crystal & space group & theory & bulk elastic modulus [GPa] \\
\hline
BaPbCl & R-3m & vdW-DF3-opt1 & 34 \\
ScPt5As & P4/mmm & DFT-PBEsol & 216 \\